{"formula": "low-density amorphous structure of InGaZnO4 at 5.24 grams per cubic centimetre", "case": "In atom (with a share of the trapped electrons; neighbours O at 2.10, 2.14, 2.16 and 2.55 Å; nearest metal Ga at 2.70 Å; 3.01 Å from the defect) at interstitial H (charge -1; as a hydroxyl; nearest metals Zn at 2.4 Å, Zn at 2.4 Å, Ga at 2.7 Å, In at 3.0 Å and Zn at 3.4 Å)", "xc": "LAK on r2SCAN geometries", "remark": "such values missed their lab check, which had only other elements; a learned potential made the glass; metals trap two of the electrons, and in HSE06 such forms are almost never as stable as charge +1; includes a lasting rearrangement of the glass", "nuclear quadrupole interaction constant C_Q(¹¹⁵In) [MHz]": -315, "asymmetry parameter η of the electric field gradient tensor": 0.23}
{"formula": "amorphous indium gallium zinc oxide with an atomic ratio of In:Ga:Zn = 5:1:3", "case": "In atom (bonded to 4 O at 2.03 to 2.12 Å), defect-free, quenched sample 2", "xc": "LAK on r2SCAN geometries", "remark": "such values missed their lab check, which had only other elements; a learned potential made the glass", "nuclear quadrupole interaction constant C_Q(¹¹⁵In) [MHz]": -268}
{"formula": "am-In2O3", "case": "In atom (bonded to 6 O; 2.51 Å from the defect) at interstitial H (charge -1; as H on metal; nearest metals In at 1.8 Å, In at 2.0 Å, In at 2.5 Å, In at 3.3 Å and In at 3.7 Å)", "xc": "HSE06 on r2SCAN geometries", "remark": "such values missed their lab check, which had only other elements; a learned potential made the glass; usually not the lowest form at this charge; the sign means little, as η is near 1", "nuclear quadrupole interaction constant C_Q(¹¹⁵In) [MHz]": -213}
{"formula": "amorphous indium gallium zinc oxide with an atomic ratio of In:Ga:Zn = 3:1:1", "case": "In atom (bonded to 6 O at 2.06 to 2.60 Å), defect-free, quenched sample 3", "xc": "r2SCAN with semicore states", "remark": "such values missed their lab check, which had only other elements; a learned potential made the glass", "nuclear quadrupole interaction constant C_Q(¹¹⁵In) [MHz]": 241}
{"formula": "amorphous indium gallium zinc oxide with an atomic ratio of In:Ga:Zn = 10:1:1", "case": "In atom (bonded to 5 O; 2.67 Å from the defect) at interstitial H (charge -1; as H on metal; nearest metals In at 1.8 Å, In at 2.7 Å, In at 2.7 Å, In at 3.1 Å and In at 3.1 Å)", "xc": "LAK on r2SCAN geometries", "remark": "such values missed their lab check, which had only other elements; a learned potential made the glass; usually not the lowest form at this charge", "nuclear quadrupole interaction constant C_Q(¹¹⁵In) [MHz]": 219}
{"formula": "amorphous indium gallium zinc oxide with an atomic ratio of In:Ga:Zn = 4:1:1", "case": "In atom (bonded to 6 O; 3.72 Å from the defect) at an O vacancy (charge +2; the missing O was bonded to 3 In and 1 Zn; nearest metals Zn at 2.1 Å, In at 2.4 Å, In at 2.7 Å, In at 2.8 Å and Ga at 3.2 Å)", "xc": "LAK on r2SCAN geometries", "remark": "such values missed their lab check, which had only other elements; a learned potential made the glass; includes a lasting rearrangement of the glass", "nuclear quadrupole interaction constant C_Q(¹¹⁵In) [MHz]": 190}
{"formula": "amorphous In-Ga-Zn oxide (In:Ga:Zn = 4:2:3)", "case": "In atom (neighbours O at 2.07, 2.17, 2.18, 2.23, 2.26 and 2.35 Å; nearest metal Zn at 3.17 Å; 2.71 Å from the defect) at interstitial H (charge +1; as a hydroxyl; nearest metals In at 2.6 Å, In at 2.6 Å, In at 2.7 Å, Ga at 2.8 Å and In at 3.0 Å)", "xc": "HSE06 on r2SCAN geometries", "remark": "such values missed their lab check, which had only other elements; a learned potential made the glass; the sign means little, as η is near 1", "nuclear quadrupole interaction constant C_Q(¹¹⁵In) [MHz]": 204, "asymmetry parameter η of the electric field gradient tensor": 0.94}
{"formula": "amorphous oxide of In and Ga in the atomic ratio 3:1", "case": "In atom (bonded to 6 O at 2.03 to 2.56 Å), defect-free, quenched sample 2", "xc": "LAK on r2SCAN geometries", "remark": "such values missed their lab check, which had only other elements; a learned potential made the glass", "nuclear quadrupole interaction constant C_Q(¹¹⁵In) [MHz]": -205}
{"formula": "amorphous In-Ga-Zn oxide (In:Ga:Zn = 1:1:4)", "case": "In atom (with a share of the trapped electrons; neighbours O at 2.14, 2.15, 2.30 and 2.46 Å; nearest metal In at 2.79 Å; 4.9 Å from the defect) at interstitial H (charge -1; as a hydroxyl; nearest metals In at 2.5 Å, Zn at 2.7 Å, Zn at 2.7 Å, Zn at 2.7 Å and Zn at 2.7 Å)", "xc": "r²SCAN", "remark": "such values missed their lab check, which had only other elements; a learned potential made the glass; metals trap two of the electrons, and in HSE06 such forms are almost never as stable as charge +1; includes a lasting rearrangement of the glass", "nuclear quadrupole interaction constant C_Q(¹¹⁵In) [MHz]": 453, "asymmetry parameter η of the electric field gradient tensor": 0.72}
{"formula": "amorphous indium gallium zinc oxide with an atomic ratio of In:Ga:Zn = 1:1:2", "case": "In atom (bonded to 5 O at 2.08 to 2.13 Å), defect-free, quenched sample 2", "xc": "LAK on r2SCAN geometries", "remark": "such values missed their lab check, which had only other elements; a learned potential made the glass", "nuclear quadrupole interaction constant C_Q(¹¹⁵In) [MHz]": 287}
{"formula": "amorphous In-Ga-Zn oxide (In:Ga:Zn = 2:1:1)", "case": "In atom (bonded to 5 O; 2.36 Å from the defect) at an O vacancy (charge +2; the missing O was bonded to 1 In, 1 Ga and 2 Zn; nearest metals Zn at 1.9 Å, In at 2.4 Å, Zn at 2.8 Å, Ga at 2.8 Å and Ga at 3.6 Å)", "xc": "HSE06 on r2SCAN geometries", "remark": "such values missed their lab check, which had only other elements; a learned potential made the glass; includes a lasting rearrangement of the glass; the sign means little, as η is near 1", "nuclear quadrupole interaction constant C_Q(¹¹⁵In) [MHz]": 266}
{"formula": "amorphous oxide of In and Zn in the atomic ratio 5:1", "case": "In atom (bonded to 6 O at 2.12 to 2.28 Å), defect-free, quenched sample 2", "xc": "LAK on r2SCAN geometries", "remark": "such values missed their lab check, which had only other elements; a learned potential made the glass", "nuclear quadrupole interaction constant C_Q(¹¹⁵In) [MHz]": 191}
{"formula": "amorphous indium gallium zinc oxide with an atomic ratio of In:Ga:Zn = 2:1:2", "case": "In atom (bonded to 5 O; to 6 O without the defect; 2.58 Å from the defect) at an O vacancy holding one H (charge +1; as H on metal; the missing O was bonded to 3 In; nearest metals In at 2.1 Å, In at 2.1 Å, In at 2.6 Å, In at 3.3 Å and Zn at 3.5 Å)", "xc": "r²SCAN", "remark": "such values missed their lab check, which had only other elements; a learned potential made the glass", "nuclear quadrupole interaction constant C_Q(¹¹⁵In) [MHz]": -309, "asymmetry parameter η of the electric field gradient tensor": 0.67}
{"formula": "amorphous indium gallium zinc oxide with an atomic ratio of In:Ga:Zn = 3:1:2", "case": "In atom (bonded to 5 O at 2.08 to 2.19 Å), defect-free, quenched sample 1", "xc": "LAK on r2SCAN geometries", "remark": "such values missed their lab check, which had only other elements; a learned potential made the glass", "nuclear quadrupole interaction constant C_Q(¹¹⁵In) [MHz]": 270}